Computed values

1. h-boron nitride (space group P6₃/mmc, no. 194), Sr atom occupying a B lattice site: r2SCAN+rVV10 with HSE06 band edges (remark: the host's gap may be too narrow; this method missed its lab check) (0/+) charge transition level above the VBM 1.55 eV, (0/+) charge transition level below the CBM 3.96 eV, (−/0) charge transition level above the VBM 2.43 eV, (−/0) charge transition level below the CBM 3.09 eV
2. KNi₂In₉ (space group P6/mmm, no. 191), r2SCAN-relaxed structure: LAK resistivity–mean free path product for transport along a, constant-λ approximation 29.1 ×10⁻¹⁶ Ω m², resistivity–mean free path product for transport along c, constant-λ approximation 17.4 ×10⁻¹⁶ Ω m², ratio λ/⟨σ⟩ of mean free path to direction-averaged conductivity (constant λ) 23.8 ×10⁻¹⁶ Ω m²
3. Rh (space group Fm-3m), dissolved Ni: PBEsol on r2SCAN geometries (remark: the same calculation in r2SCAN missed its lab check on differences between solutes) equilibrium activation enthalpy of vacancy-assisted diffusion, with its most stable site as the zero of energy 3.92 eV
4. gaseous LaCl3(OMe2), name: trichloro(dimethyl ether)lanthanum: ωB97M-V without VV10//ωB97X-D3(BJ) (remark: not checked against measurements) average static electronic dipole polarizability 17.6 Å³
5. (10-13) twin boundary in WC-type WC: LAK + Landauer transport (remark: the same calculation in r2SCAN missed its lab check on pure metals' clean boundaries) specific resistance 10.0 fΩ m², average electron reflection coefficient 66.8 %, Landauer G/A 0.06669 ×10¹⁵ S/m²
6. one He atom on free-standing graphene with a divacancy: r2SCAN+rVV10 (remark: r2SCAN+rVV10 missed its lab check on the few such cases measured) ΔE (free gas → permeation TS) 3.00 eV, physisorption energy (negative if bound) -0.016 eV, permeation barrier height E(TS) − E(physisorbed) 3.02 eV
7. atomic F adsorbed on N-terminated ε-TaN(10-11): r2SCAN+rVV10//rev-vdW-DF2 (remark: the same calculation in rev-vdW-DF2 missed its lab check on binding energies) free energy of adsorption with harmonic vibrational contributions at 200 °C and 10 Pa -5.22 eV, free energy of adsorption with harmonic vibrational contributions at 300 °C and 10 Pa -5.01 eV, free energy of adsorption with harmonic vibrational contributions at 400 °C and 10 Pa -4.80 eV
8. gas-phase ligand exchange between SiH₂Cl₂ and Al(CH₃)₃ to form SiHCl₂CH₃ and AlH(CH₃)₂: ωB97X-D3(BJ) ΔS‡(298 K, 1 bar) relative to separated reactants on the singlet surface -185.1 J/(mol K), zero-point energy correction to the activation enthalpy from separated reactants (singlet pathway) 12.3 kJ/mol
9. the gas-phase dissociative electron attachment e⁻ + SiOBr → SiBr⁻ + O: CCSD(T)//ωB97X-D3(BJ) (remark: not checked against measurements) thermodynamic threshold (T = 0 K) 4.22 eV
10. V_O with 2 added H near the a-SiO₂/a-InGaZnO₄ interface, 5.6 Å into the a-SiO₂ from interface 1: HSE (remark: one site in one model; one charge is only metastable; this method missed its lab check) Fermi level above the amorphous InGaZnO₄ VBM at which charge states +2 and +1 have equal formation energy 4.55 eV, Fermi level above the amorphous InGaZnO₄ VBM at which charge states +2 and 0 have equal formation energy 3.75 eV, Fermi level above the amorphous InGaZnO₄ VBM at which charge states +1 and 0 have equal formation energy 2.94 eV
11. interstitial O in amorphous In-Ga-Zn oxide (In:Ga:Zn = 1:3:6), at a site where it rests at charge 0 as a peroxide ion, with O bonded to Ga at 1.93 Å, Ga at 1.95 Å, and O bonded to Zn at 1.97 Å, Zn at 2.05 Å, Fermi level at the conduction band minimum, against ½O2: HSE06 (relaxed in HSE06) (remark: a learned potential made the glass; not checked against measurements, and a related check on crystals missed; one site in one model) ΔEf (charge 0) 0.94 eV, ΔEf (charge -2) -1.50 eV
12. vacuum-separated Hf₀.₅Zr₀.₅O₂ (001) slab containing 6 cation planes and constructed from the non-centrosymmetric orthorhombic structure (space group Pca2_1), polar along c, Hf and Zr ordered in alternate layers, positive face with 1 adsorbed H₂O minus 1 H⁺, negative face with 1 adsorbed H₂O plus 1 H⁺, all per 26 Å²: PBEsol on r2SCAN+rVV10 geometries (remark: not checked against measurements; rough, as the bare film leaves this phase) reaction energy per cell of the bare film taking up H₂O (negative when exothermic) -2.962 eV
13. tBuNH2 adsorbed on bare CoSi2(111), ending in a Si-Co-Si trilayer, molecularly adsorbed at 0.91 per nm²: r2SCAN+rVV10 deformation energy of the surface 0.07 eV, E_def(adsorbate) 0.09 eV, interaction energy (E_int) of the distorted fragments, adsorbate and surface -1.64 eV, Ec^nl contribution to E_ads -0.40 eV
14. silicon carbide (space group P6₃mc, no. 186), Al_Si at a 30° Si-core Shockley partial on the (0001) basal plane, 4H polytype, Burgers vector 1/3⟨1-100⟩, line along ⟨11-20⟩, glide plane (0001), core structure: glide set, with its core atoms paired along the line, one defect per 12.3 Å of line: HSE06 on r2SCAN geometries (remark: not checked against measurements) stable q (core site, EF − EV = Eg/2) -1 e, most stable charge state in the bulk with the Fermi level at mid-gap -1 e, ε(+1/-1) − E_VBM,bulk at the core 1.35 eV
15. polar orthorhombic (Pca21) ZrO₂ with 12.5% Ce on the cation sites, the dopants filling adjacent cation planes in turn, normal to the b axis, no applied stress or strain, modeled with a Zr₂₈Ce₄O₆₄ cell: HSE (remark: not checked against measurements) mean optical dielectric constant 4.80
16. Si(111), with one H on each top Si atom, reaction Si-H* + MoO2Cl2 → Si-MoO2Cl* + HCl (ligand exchange on a hydrogen-ended surface), 1.15 nm² cell: HSE06-D3(BJ)//r2SCAN+rVV10 with a ωB97M-V cluster correction (remark: not checked against measurements) ΔE‡ (from the adsorbed state) 1.60 eV, apparent barrier referenced to separated reactants 1.16 eV, reverse activation energy from the adsorbed products 0.99 eV, max(Ej − Ei) over all states i and later states j of the reaction path, including the desorbed state 1.60 eV